DFT results

F on O's site in amorphous InGaZnO4, at an O site originally bonded to Ga at 1.89 Å, Zn at 2.02 Å, In at 2.18 Å; DFT-HSE06 (remark: a learned potential made the glass; not checked against measurements; one site in one model); trap depth Ec − Et (+1/-1) -1.30 eV